{"formula": "underdense amorphous InGaZnO4 of density 5.53 g/cm³", "case": "In atom (neighbours O at 2.05, 2.11, 2.16, 2.20, 2.23 and 2.37 Å; nearest metal Zn at 2.97 Å), defect-free, quenched sample 7", "xc": "LAK ΔSCF on r²SCAN geometries", "remark": "not checked against measurements; a learned potential made the glass", "In 3d chemical shift in binding energy, referenced to the average of all In sites in the defect-free film [eV]": -0.08}
{"formula": "amorphous In-Ga-Zn oxide (In:Ga:Zn = 3:2:1)", "case": "In atom (neighbours O at 2.03, 2.08, 2.12, 2.33 and 2.36 Å; nearest metal In at 3.28 Å), defect-free, quenched sample 1", "xc": "LAK ΔSCF on r²SCAN geometries", "remark": "not checked against measurements; a learned potential made the glass", "In 3d chemical shift in binding energy, referenced to the average of all In sites in the defect-free film [eV]": 0.29}
{"formula": "amorphous phase of In-Ga-Zn-O with 1:1:4 cation stoichiometry", "case": "In atom (with a share of the trapped electrons; neighbours O at 2.08, 2.18, 2.20 and 2.32 Å; nearest metal Zn at 3.10 Å; 3.29 Å from the defect) at an O vacancy holding one H (charge -1; as H on metal; the missing O was bonded to 4 Zn; nearest metals Zn at 1.9 Å, Zn at 2.1 Å, Zn at 2.1 Å, Zn at 2.8 Å and Zn at 3.0 Å)", "xc": "HSE06 ΔSCF on r²SCAN geometries", "remark": "not checked against measurements; a learned potential made the glass; it may ionize in a larger cell; metals trap two of the electrons, and in HSE06 such forms are almost never as stable as charge +1; without the cell's charged background, about 0.2 eV higher per unit of positive charge", "In 3d chemical shift in binding energy, referenced to the average of all In sites in the defect-free film [eV]": -0.58}
{"formula": "amorphous phase of In-Ga-Zn-O with 2:1:1 cation stoichiometry", "case": "In atom (neighbours O at 2.09, 2.10, 2.12, 2.15, 2.25 and 2.53 Å; nearest metal Ga at 3.08 Å), defect-free, quenched sample 2", "xc": "LAK ΔSCF on r²SCAN geometries", "remark": "not checked against measurements; a learned potential made the glass", "In 3d chemical shift in binding energy, referenced to the average of all In sites in the defect-free film [eV]": 0.05}
{"formula": "In2O3 in the amorphous phase", "case": "random atom, defect-free", "xc": "HSE06 ΔSCF on r²SCAN geometries", "remark": "not checked against measurements; a learned potential made the glass", "In 3d ⟨ΔEb⟩ over 8 sites (zero at the mean In binding energy of the film without defects) [eV]": -0.02, "In 3d chemical shift with respect to the average In 3d binding energy in the defect-free film, lowest of 8 sites [eV]": -0.30, "In 3d core-level binding energy shift relative to the In average in the defect-free film (maximum over 8 sites) [eV]": 0.24, "In 3d ΔBE spread (1σ over 8 sites) [eV]": 0.19, "O 1s ⟨ΔEb⟩ over 32 sites (zero at the mean O binding energy of the film without defects) [eV]": 0.02, "O 1s chemical shift with respect to the average O 1s binding energy in the defect-free film, lowest of 32 sites [eV]": -0.55}
{"formula": "amorphous phase of In-Ga-Zn-O with 4:2:3 cation stoichiometry", "case": "In atom (with a share of the trapped electrons; neighbours O at 2.13, 2.13, 2.22 and 2.31 Å; nearest metal Ga at 2.57 Å; 3.84 Å from the defect) at interstitial H (charge -1; as a hydroxyl; nearest metals Zn at 2.4 Å, Zn at 2.6 Å, Ga at 2.7 Å, In at 2.8 Å and In at 2.8 Å)", "xc": "r²SCAN ΔSCF", "remark": "not checked against measurements; a learned potential made the glass; metals trap two of the electrons, and in HSE06 such forms are almost never as stable as charge +1; without the cell's charged background, about 0.2 eV higher per unit of positive charge", "In 3d chemical shift in binding energy, referenced to the average of all In sites in the defect-free film [eV]": -0.33}
{"formula": "amorphous phase of In-Ga-Zn-O with 3:1:2 cation stoichiometry", "case": "In atom (with a share of the trapped electrons; neighbours O at 2.15, 2.16, 2.23, 2.27 and 2.30 Å; nearest metal In at 2.96 Å; 4.3 Å from the defect) at interstitial H (charge -1; as a hydroxyl; nearest metals In at 2.7 Å, In at 2.8 Å, In at 2.8 Å, Ga at 2.9 Å and Zn at 3.3 Å)", "xc": "r²SCAN ΔSCF", "remark": "not checked against measurements; a learned potential made the glass; it may ionize in a larger cell; metals trap two of the electrons, and in HSE06 such forms are almost never as stable as charge +1; without the cell's charged background, about 0.2 eV higher per unit of positive charge", "In 3d chemical shift in binding energy, referenced to the average of all In sites in the defect-free film [eV]": -0.88}
{"formula": "amorphous In-Ga-Zn oxide (In:Ga:Zn = 5:1:3)", "case": "In atom (neighbours O at 2.04, 2.04, 2.08 and 2.08 Å; nearest metal Zn at 3.22 Å; 2.37 Å from the defect) at an O vacancy (charge +2; the missing O was bonded to 4 In; nearest metals In at 2.2 Å, In at 2.4 Å, In at 2.4 Å, In at 2.4 Å and Zn at 3.6 Å)", "xc": "HSE06 ΔSCF on r²SCAN geometries", "remark": "not checked against measurements; a learned potential made the glass; without the cell's charged background, about 0.2 eV higher per unit of positive charge", "In 3d chemical shift in binding energy, referenced to the average of all In sites in the defect-free film [eV]": 0.27}
{"formula": "amorphous In-Ga-Zn oxide (In:Ga:Zn = 10:1:1)", "case": "In atom (with a share of the trapped electrons; neighbours O at 2.06, 2.15, 2.30 and 2.40 Å; H at 1.75 Å; nearest metal Ga at 3.24 Å; 1.75 Å from the defect) at an O vacancy holding one H (charge -1; as H on metal; the missing O was bonded to 3 In; nearest metals Ga at 1.6 Å, In at 2.1 Å, In at 2.1 Å, In at 2.2 Å and In at 3.9 Å)", "xc": "HSE06 ΔSCF on r²SCAN geometries", "remark": "not checked against measurements; a learned potential made the glass; it may ionize in a larger cell; metals trap two of the electrons, and in HSE06 such forms are almost never as stable as charge +1; without the cell's charged background, about 0.2 eV higher per unit of positive charge", "In 3d chemical shift in binding energy, referenced to the average of all In sites in the defect-free film [eV]": -0.07}
{"formula": "amorphous phase of In-Ga-Zn-O with 1:1:2 cation stoichiometry", "case": "In atom (with a share of the trapped electrons; neighbours O at 2.10, 2.10, 2.19 and 2.21 Å; nearest metal In at 2.78 Å; 2.6 Å from the defect) at an O vacancy holding one H (charge -1; as H on metal; the missing O was bonded to 3 In and 1 Zn; nearest metals Zn at 1.9 Å, In at 2.2 Å, In at 2.6 Å, In at 3.1 Å and Zn at 3.7 Å)", "xc": "LAK ΔSCF on r²SCAN geometries", "remark": "not checked against measurements; a learned potential made the glass; metals trap two of the electrons, and in HSE06 such forms are almost never as stable as charge +1; includes a lasting rearrangement of the glass; without the cell's charged background, about 0.2 eV higher per unit of positive charge", "In 3d chemical shift in binding energy, referenced to the average of all In sites in the defect-free film [eV]": -0.04}
{"formula": "rutile SnO2", "sg": "P42/mnm", "case": "In on Sn's site next to a vacancy of O, charge +1, atom: In with 5 O at 2.05 to 2.13 Å, part of the defect", "xc": "HSE06 ΔSCF on r²SCAN geometries", "remark": "such values missed their lab check, which had only other elements", "ΔEB(In 3d) relative to In_Sn (q = -1) [eV]": 1.31}
{"formula": "amorphous In-Ga-Zn oxide (In:Ga:Zn = 2:1:2)", "case": "In atom (with a share of the trapped electrons; neighbours O at 2.14, 2.28 and 2.50 Å; nearest metal Zn at 2.94 Å; 2.51 Å from the defect) at an O vacancy holding one H (charge -1; as H on metal; the missing O was bonded to 1 In, 1 Ga and 1 Zn; nearest metals Ga at 1.8 Å, Zn at 2.0 Å, In at 2.5 Å, Zn at 3.0 Å and Zn at 3.3 Å)", "xc": "LAK ΔSCF on r²SCAN geometries", "remark": "not checked against measurements; a learned potential made the glass; it may ionize in a larger cell; metals trap two of the electrons, and in HSE06 such forms are almost never as stable as charge +1; includes a lasting rearrangement of the glass; without the cell's charged background, about 0.2 eV higher per unit of positive charge", "In 3d chemical shift in binding energy, referenced to the average of all In sites in the defect-free film [eV]": -0.60}
{"formula": "amorphous phase of In-Ga-Zn-O with 4:1:1 cation stoichiometry", "case": "metal with a share of the trapped electrons at an O vacancy holding one H (charge -1; with two electrons trapped on metals)", "xc": "r²SCAN ΔSCF", "remark": "not checked against measurements; a learned potential made the glass; without the cell's charged background, about 0.2 eV higher per unit of positive charge; most sites may ionize in a larger cell; some sites aren't minima in HSE06; some sites include a lasting rearrangement of the glass; most sites are probably less stable than at charge +1", "In 3d binding energy minus its mean value in the defect-free film (averaged over 13 In sites) [eV]": -0.32, "lowest In 3d binding energy shift among 13 In sites with respect to the In average in the defect-free film [eV]": -0.79, "highest In 3d core-level shift among 13 In sites, relative to the mean In 3d binding energy of the defect-free film [eV]": 0.05, "In 3d BE shift vs. the defect-free film's In mean (average of the 3 sites with 3 O as bonded neighbors) [eV]": -0.22, "In 3d BE shift vs. the defect-free film's In mean (average of the 6 sites with 4 O as bonded neighbors) [eV]": -0.43, "In 3d BE shift vs. the defect-free film's In mean (average of the 3 sites with 5 O as bonded neighbors) [eV]": -0.19}
{"formula": "amorphous In-Ga-Zn oxide (In:Ga:Zn = 3:1:1)", "case": "In atom (with a share of the trapped electrons; neighbours O at 2.19, 2.20, 2.23 and 2.24 Å; nearest metal In at 2.99 Å; 1.92 Å from the defect) at an O vacancy holding one H (charge -1; as H on metal; the missing O was bonded to 3 In; nearest metals In at 1.8 Å, In at 1.9 Å, In at 2.1 Å, Ga at 3.5 Å and In at 3.7 Å)", "xc": "LAK ΔSCF on r²SCAN geometries", "remark": "not checked against measurements; a learned potential made the glass; it may ionize in a larger cell; metals trap two of the electrons, and in HSE06 such forms are almost never as stable as charge +1; without the cell's charged background, about 0.2 eV higher per unit of positive charge", "In 3d chemical shift in binding energy, referenced to the average of all In sites in the defect-free film [eV]": -0.48}
{"formula": "amorphous phase of In-Ga-Zn-O with 5:1:6 cation stoichiometry", "case": "In atom (neighbours O at 2.01, 2.04, 2.22 and 2.51 Å; H at 1.89 Å; nearest metal In at 3.22 Å; 1.89 Å from the defect) at an O vacancy holding one H (charge +1; as H on metal; the missing O was bonded to 2 In and 2 Zn; nearest metals Zn at 2.0 Å, In at 2.2 Å, Zn at 2.2 Å, In at 2.3 Å and Ga at 3.7 Å)", "xc": "r²SCAN ΔSCF", "remark": "not checked against measurements; a learned potential made the glass; without the cell's charged background, about 0.2 eV higher per unit of positive charge", "In 3d chemical shift in binding energy, referenced to the average of all In sites in the defect-free film [eV]": 0.20}
{"formula": "amorphous indium gallium oxide with an atomic In:Ga ratio of 3:1", "case": "metal with a share of the trapped electrons at an O vacancy holding one H (charge -1; with two electrons trapped on metals)", "xc": "HSE06 ΔSCF on r²SCAN geometries", "remark": "not checked against measurements; a learned potential made the glass; without the cell's charged background, about 0.2 eV higher per unit of positive charge; most sites may ionize in a larger cell; some sites include a lasting rearrangement of the glass; most sites are probably less stable than at charge +1", "In 3d binding energy minus its mean value in the defect-free film (averaged over 11 In sites) [eV]": -0.51, "lowest In 3d binding energy shift among 11 In sites with respect to the In average in the defect-free film [eV]": -0.89, "highest In 3d core-level shift among 11 In sites, relative to the mean In 3d binding energy of the defect-free film [eV]": 0.25}